Calculations on Ir3Zn [P-6m2] with optB86b-vdW yield a N(E) within ~0.2 eV of EF of 0.943 states/eV per atom and an average vF of 4.052 10⁵ m/s. Calculations on ordered Mg0.2Zn0.8Se [No. 119] with PBEsol yield a total (electronic + ionic) dielectric constant of 10.